Calculated properties

DFT-HSE06 predicts that Ba-site Sr (Sr_Ba) in tetragonal Ga3In4Ba [P4/mmm] (1 in 4) has a density of electronic states g(E) within roughly 0.4 eV on either side of the Fermi level of 0.291 states/eV per atom.